Simulation summary

1. LuAgPb [P-62m]: r2SCAN density ρ 11.49 g/cc, formation energy with respect to competing phases 20 meV per atom, cohesion energy 3.70 eV atom⁻¹, Fermi-level density of states 0.12 per eV per atom